DFT results

Task: estimate the rev-vdW-DF2 result for Ca3SnGe2Te6 (space group #6).
Answer: depth of the polar well 5.3 meV per atom and barrier to reversing the polarisation 5.3 meV per atom